We ran LDA on hexagonal Fe$_{4}$PtNi (P6/mmm) (biaxial ε$_{∥}$ = +1%, (0001) plane) and found that its DOS near E$_{F}$ (about ±0.2 eV) is 1.296 states/eV per atom, its spin polarization near the Fermi level is 34.85 % and its highest spin moment of any atom is 1.886 μ_B.